First-principles data

We ran rVV10+SOC on VSn<sub>3</sub>S<sub>5</sub>Se<sub>3</sub> in Pm and found that its DOS near E<sub>F</sub> (about ±0.4 eV) is 0.317 states/eV per atom, its maximum local spin moment is 0.692 μ_B and its magnitude of the largest atomic orbital magnetic moment is 0.012 μ_B. We ran r²SCAN+D3(BJ) on SrCa<sub>2</sub>Ag<sub>2</sub>Zn in C2/m and found that its DOS near E<sub>F</sub> (about ±0.4 eV) is 0.690 states/eV per atom and its energy of mixing ΔE<sub>mix</sub> (reference states: Ca<sub>3</sub>Ag<sub>2</sub>Zn and Sr<sub>3</sub>Ag<sub>2</sub>Zn, both in space group Cmmm) is 16.04 meV/atom. We ran r²SCAN on Sc<sub>3</sub>RuRh<sub>2</sub> in P-3m1 and found that its DOS near E<sub>F</sub> (about ±0.4 eV) is 0.352 states/eV per atom. We ran r²SCAN+rVV10 on PbSi<sub>7</sub>C<sub>2</sub>Ge<sub>6</sub> in Imm2 (+1.6% uniaxial deformation along [001], cell otherwise fixed) and found that its DOS near E<sub>F</sub> (about ±0.4 eV) is 0.194 states/eV per atom.